Computed values

Formula	Symmetry	Method	Result
Mg6Ga3SiGe2	C2	DFT-PBEsol	mean distance from Si to its 9 nearest neighbours 2.780 Å; mean distance from Ge to its 9 nearest neighbours 2.809 Å
Zr2Ta2SiGe	Imma	DFT-r2SCAN	mean distance from Si to its 9 nearest neighbours 2.779 Å